r²SCAN+U gives tetragonal Tm2CuO4 [#139] a shear modulus of 69 GPa and a Young's modulus E of 183 GPa. r²SCAN+rVV10 gives triclinic CuFe2Au2F14 [#2] a shear modulus of 16 GPa and a Young's modulus E of 39 GPa. r2SCAN gives orthorhombic RbAlSiTe4 [#23] a shear modulus of 7 GPa and a Young's modulus E of 18 GPa. r2SCAN predicts that tetragonal Nb2FeB2 [#127] has a shear modulus of 168 GPa and a Young's modulus E of 411 GPa. r2SCAN gives triclinic Li5Mg3GeN5 [#1] a shear modulus of 72 GPa and a Young's modulus E of 172 GPa. r²SCAN+rVV10 predicts that Pb3YbSn2S8 [P1] has a shear modulus of 16 GPa and a Young's modulus E of 41 GPa. r2SCAN gives Mn2CuAl3 [C2/m] a shear modulus of 74 GPa and a Young's modulus E of 180 GPa. r2SCAN gives monoclinic Y2PtZrO6 [#12] a shear modulus of 70 GPa and a Young's modulus E of 187 GPa. r²SCAN+rVV10 gives trigonal Mg5Cd2Fe2S10 [#164] a shear modulus of 28 GPa and a Young's modulus E of 73 GPa. r²SCAN+U gives Mn3TeO6 [R3] a shear modulus of 55 GPa and a Young's modulus E of 147 GPa. r2SCAN gives orthorhombic CoAlB4 [#55] a shear modulus of 92 GPa and a Young's modulus E of 241 GPa. r2SCAN predicts that monoclinic Mg3IrO6 [#14] has a shear modulus of 82 GPa and a Young's modulus E of 209 GPa. r²SCAN+U gives cubic YCu6O8 [#225] a shear modulus of 45 GPa and a Young's modulus E of 123 GPa. r²SCAN+U predicts that Ti5O8 [P1] has a shear modulus of 77 GPa and a Young's modulus E of 193 GPa. r2SCAN gives hexagonal MgMnB4 [#191] a shear modulus of 131 GPa and a Young's modulus E of 310 GPa. r2SCAN gives rhombohedral Zn3MoO6 [#146] a shear modulus of 34 GPa and a Young's modulus E of 91 GPa.